Computed values

| Crystal | Symmetry | Method | Electronic DOS in a window of about ±0.2 eV centered on the Fermi energy [states/eV per atom] | Shear modulus (VRH average) [GPa] | E_Hill [GPa] | Voigt-Reuss-Hill Poisson ratio ν_VRH | Polycrystalline longitudinal sound velocity [km s⁻¹] | S-wave velocity of the polycrystalline material [km s⁻¹] |
|---|---|---|---|---|---|---|---|---|
| TiCoNi₂Al₂ | Cmmm, #65 | GGA-PBEsol | 0.552 | 74.38 | 196.1 | 0.318 | 6.606 | 3.410 |